First-principles data

Q: What does HISS give for O_i near the interfaces of Hf0.5Zr0.5O2 with a SiO2 interlayer on Si(001) (3.2 Å into the amorphous Hf0.5Zr0.5O2 from interface 3, the second interface of SiO2 with Hf0.5Zr0.5O2, bonded to 1 Hf + 2 Zr at charge -2) (remark: one site in one model; shallow levels aren't counted)?
A: The equilibrium charge state for any Fermi level position in the Si gap is -2 e.

Task: estimate the HISS result for a missing O atom near the Si(001) interface with nitrided SiO2 (2.7 Å from interface 1 in a-SiO2, coordinated by 2 Si) (remark: one site in one model; shallow levels aren't counted).
Answer: equilibrium charge state for any Fermi level position in the Si gap 0.00 e